Simulation summary

formula	symmetry	system	method	remark	result
FeCo2Ga	Fm-3m	Zn substituting for Co, 6.25% Zn	PBEsol	-	density of states within about 0.4 eV of the Fermi level 0.534 states/eV per atom; spin polarisation near the Fermi level -20.09 %; net spin moment of the cell 38.88 μB; largest spin moment on one atom 2.769 μB
Co3PdNi3	R3	-	BEEF-vdW	-	density of states within about 0.4 eV of the Fermi level 1.160 states/eV per atom; spin polarisation near the Fermi level -70.71 %; largest spin moment on one atom 1.747 μB
Ti3Ag3S8	R-3m	-	r2SCAN+D3(BJ)-ATM	-	density of states within about 0.4 eV of the Fermi level 0.314 states/eV per atom
Zn3Al	P4/mmm	point defect V_Zn[0] (next to 4 Al and 8 Zn), calculated in a cell of 32 atoms	HSE06	doubtful	density of states within about 0.4 eV of the Fermi level 0.246 states/eV per atom